Simulation summary

Crystal, Space group, System, Theory, Remark, Result
oxygen interstitial (O_i) in a-In-Ga-Zn-O with In:Ga:Zn = 2:1:2, -, "at a site where it rests at charge 0 as a peroxide ion, with O bonded to Ga at 1.97 Å, In at 2.24 Å, and O bonded to Zn at 1.98 Å, Zn at 2.00 Å, Zn at 2.43 Å, Fermi level at the conduction band minimum, against ½O2", hybrid DFT (HSE06), "a learned potential made the glass; not checked against measurements, and a related check on crystals missed; one site in one model; a lower form exists", formation energy in charge state -2 -0.84 eV
HCHO* dissociation to HCO* and H* on the Ir(111) surface with 1.9 preadsorbed EtCp ligands per nm², -, lateral cell area: 1.61 nm², optB88-vdW//rev-vdW-DF2, the same calculation in rev-vdW-DF2 missed its lab check on clean surfaces' barriers; the saddle is mainly another motion than the bond's breaking, reaction barrier measured from the adsorbed reactant 0.16 eV; transition-state energy relative to the separately adsorbed products 0.61 eV
amorphous Ga-Zn oxide (Ga:Zn = 1:1), -, "O atom (bonded to 4 Zn; 3.58 Å from the defect) at an O vacancy (charge +2; the missing O was bonded to 1 Ga and 2 Zn; nearest metals Ga at 2.3 Å, Zn at 2.4 Å, Zn at 2.9 Å, Ga at 2.9 Å and Ga at 3.1 Å)", DFT (r2SCAN), such values missed their lab check; a learned potential made the glass, ¹⁷O quadrupole coupling constant (C_Q) 1.85 MHz; quadrupole asymmetry parameter η 0.42
"wurtzite GaN alloyed with Ca and Nb at 8.33% and 4.17% of the cation sites, respectively", -, "σ = 0, single SQS configuration, Ga42Ca4Nb2N48", DFT (PBEsol), not checked against measurements, "thickness-extensional coupling factor squared, k_t² 2.9 %"
the reaction Mo(CH2CHCHCH2)3* → Mo(CH2CHCHCH2)2(CH2CHCHCH)* + H* on Mo(110) precovered with 9.1 NH per nm², -, 1.75 nm² cell, harmonic transition-state theory on RPBE//rev-vdW-DF2, "an adsorbed state may be short-lived; the layer has a lower arrangement that the search missed; the barrier may be too low, as DFT didn't follow the whole path; may be too fast, as any rise to the separated fragments isn't counted; the reactant is unbound in this method, so this means little", log₁₀ of the forward rate constant k_f (s⁻¹) at 200 °C 0.9; log₁₀ of the forward rate constant k_f (s⁻¹) at 300 °C 3.0; log₁₀ of the forward rate constant k_f (s⁻¹) at 400 °C 4.5
Si(110) slab with every first-layer Si singly terminated by H, -, "O atom (in C5H3F6O2; bonded to C, and to Si of the surface; accepting an H bond from O) of reacted hexafluoroacetylacetone (enol) (turned into C5H3F6O2 (with H from the slab, on Si)), areal coverage of 0.80 per square nanometer", PBEsol ΔSCF on r2SCAN+rVV10 geometries, "its lab check passed, but had no case like this; other products may be lower", "O 1s binding energy (referenced to the vacuum level of the adsorbate-free surface, calibrated to one measured line) 536.89 eV"
3C-CSi, "F-43m, no. 216", "Co-on-Si substitution, M_tot = 0 μ_B at q = +1, M_tot = 1 μ_B at q = 0", hybrid DFT (HSE06), a lower electronic state was found; such values missed their lab check, "E_rel (q = +1, from the q = 0 geometry) 0.42 eV; Huang-Rhys parameter for charge state +1, from the relaxed geometry of charge state 0 6.0; effective vibrational energy ħΩ of the charge +1 state along the +1/0 configuration coordinate 64 meV; E_rel (q = 0, from the q = +1 geometry) 0.41 eV; Huang-Rhys parameter for charge state 0, from the relaxed geometry of charge state +1 6.0; effective vibrational energy ħΩ of the charge 0 state along the +1/0 configuration coordinate 62 meV"
HfSiO4, I41/amd, "B on Si's site next to Ti on Hf's site, charge 0, spin 1/2, about Cs symmetry, nucleus: Si with 4 O at 1.61 to 1.63 Å, 3.87 Å from the atom with the most spin", hybrid DFT (HSE06), "a lower, rearranged state exists", Voronoi atomic spin population ρ 0.000 electrons
W substituting for Si at the coincidence interface of C54 TiSi2(001) with two sheets of graphene, -, "one solute atom per 0.59 nm², matched at 1:4 surface cells, rotated by 0.1°, graphene strained by -2.8% and -3.4%, with a the shortest axis and c the longest", rev-vdW-DF2, "the same calculation in r2SCAN missed its lab check; an idealized interface, with no sites tried inside the graphene; may depend strongly on the coverage; the fracture surfaces are metastable", "solute-induced change in the work of separation per solute atom in the Rice-Wang model, solute on the TiSi2 side after fracture (negative = embrittling) -0.18 eV"
amorphous In-Ga-Zn oxide (In:Ga:Zn = 4:1:1), -, "O atom (bonded to 4 In; 3.75 Å from the defect) at interstitial H (charge -1; as a hydroxyl; nearest metals In at 2.5 Å, In at 2.7 Å, In at 2.8 Å, In at 3.2 Å and In at 3.3 Å)", DFT (r2SCAN), "not checked against measurements; a learned potential made the glass; metals trap two of the electrons, and in HSE06 such forms are almost never as stable as charge +1; includes a lasting rearrangement of the glass; without the cell's charged background, about 0.2 eV higher per unit of positive charge; with the core hole its sign may differ", initial-state ΔBE(O 1s) vs. the O mean in the defect-free film -0.33 eV; initial-state O 1s core-level binding energy shift relative to the same atom in the defect-free structure -0.14 eV
wurtzite GaN, "P63mc, no. 186", "complex formed by a Be-on-Ga substitution and a missing Ga atom, charge -1, spin 3/2, about C1 symmetry, nucleus: Ga with 4 N at 1.93 to 1.96 Å, 1.93 Å from the atom with the most spin", DD-PBE0 on HSE06 geometries, -, ⁶⁹Ga quadrupole coupling constant -12.7 MHz; Voronoi atomic spin population ρ -0.004 electrons
reaction Zr(CH3O)(MeCp)2(CH3)* → Zr(CH3O)(MeCp)2(CH2)* + H* on Si-terminated ZrSi2(021) (axes c < a < b), -, -, rev-vdW-DF2, this method missed its lab check, "reaction barrier measured from the adsorbed reactant 0.75 eV; E_a,app (from the gas-phase reactant) -0.67 eV"
a single Nb adatom at a B step (with a triangular microfacet) of Ru(0001), -, -, DFT (PBEsol), the same calculation in r2SCAN+rVV10 missed its lab check on barriers, "activation energy for adatom hopping on the upper terrace 0.505 eV; hopping activation energy along the base of the step 0.542 eV; hopping barrier for interlayer transport down the step, measured from the upper-edge site 1.012 eV; excess energy of the hop-down transition state over the terrace-hop transition state 0.710 eV; activation energy for step descent via the exchange mechanism, starting at the upper edge 0.569 eV; Schwoebel barrier for exchange at the step edge (descent saddle less terrace saddle) 0.267 eV"
a shorted capacitor of polar (Pca21) Hf0.5Zr0.5O2 (001) between Si-ended CoSi2(001) electrodes, -, "8 cation planes thick, ordered alloy, fluorite-type CoSi2 strained to fit the film, abrupt single-domain model, polarization counted from cubic fluorite, with 1/2 O added for each outermost cation at its top interface, at the bottom electrode", RPBE on r2SCAN+rVV10 geometries, the same calculation in r2SCAN+rVV10 missed its lab check; the electrode is strained by up to 5.1%; includes any change in the interface's bonding, ΔΦ_B for electrons (P away from electrode − P toward electrode) -0.23 eV
rhombohedral Bi2Se3, -, As interstitial, hybrid DFT (HSE06), "a lower state may be missing; spin-orbit coupling matters here, and is left out; a charge may not be stable; the guest may have taken a host atom's site; this method missed its lab check", (+/-) thermodynamic transition level above the valence band edge 0.79 eV; (+/-) thermodynamic transition level below the conduction band edge 0.05 eV
a-InZnO (In:Zn = 1:5), -, "Zn atom (bonded to 4 O; 3.21 Å from the defect) at interstitial H (charge -1; as H on metal; nearest metals Zn at 1.7 Å, Zn at 1.7 Å, Zn at 2.9 Å, Zn at 3.1 Å and Zn at 3.2 Å)", LAK on r2SCAN geometries, such values missed their lab check; a learned potential made the glass; usually not the lowest form at this charge, ⁶⁷Zn quadrupolar coupling constant C_Q -23.0 MHz